Calculations on the (100) surface of MnAg3S4 (I-42m) (5.6 Å film) with r2SCAN meta-GGA yield an ionization energy of 5.56 eV.
Calculations on the (010) surface of AgGaS2 (Pna21) (7.9 Å film) with r2SCAN+D3(BJ)-ATM yield an ionization energy of 6.18 eV.
With HSE06 hybrid DFT, we obtain for the (110) surface of Zn3S2Se (Cmc21) (7.6 Å film) an ionization energy of 6.75 eV.
Calculations on the (0 0 1) surface plane of RbAuBr4 (P21/c, No. 14) (film 17.5 angstroms in thickness) with HSE06 hybrid DFT yield an ionization energy of 7.49 eV.